Crystal & System & Method & Remark & Result \\
\hline
pair of neutral Na and Fe atoms in vacuum & lab energies for Na on stationary Fe, classical scattering off the repulsive wall of the lowest electronic state found & scalar-relativistic r2SCAN & not checked against measurements & nuclear stopping cross section (at 141 eV) 160 eV Å²; nuclear stopping cross section (at 424 eV) 266 eV Å²; nuclear stopping cross section (at 1412 eV) 411 eV Å²; nuclear stopping cross section (at 4235 eV) 568 eV Å² \\
pair of neutral Ar and Sb atoms in vacuum & lab energies for Sb on stationary Ar, classical scattering off the repulsive wall of the lowest electronic state found & scalar-relativistic r2SCAN & not checked against measurements & nuclear stopping cross section (at 405 eV) 709 eV Å²; nuclear stopping cross section (at 1214 eV) 1240 eV Å²; nuclear stopping cross section (at 4048 eV) 2110 eV Å²; nuclear stopping cross section (at 12144 eV) 3080 eV Å² \\
pair of neutral V and Re atoms in vacuum & lab energies for V on stationary Re, classical scattering off the repulsive wall of the lowest electronic state found & scalar-relativistic r2SCAN & not checked against measurements & nuclear stopping cross section (at 127 eV) 164 eV Å²; nuclear stopping cross section (at 382 eV) 331 eV Å²; nuclear stopping cross section (at 1274 eV) 648 eV Å²; nuclear stopping cross section (at 3821 eV) 1060 eV Å² \\
pair of neutral Br and Mo atoms in vacuum & lab energies for Br on stationary Mo, classical scattering off the repulsive wall of the lowest electronic state found & scalar-relativistic r2SCAN & not checked against measurements & nuclear stopping cross section (at 183 eV) 431 eV Å²; nuclear stopping cross section (at 550 eV) 808 eV Å²; nuclear stopping cross section (at 1833 eV) 1430 eV Å²; nuclear stopping cross section (at 5498 eV) 2260 eV Å² \\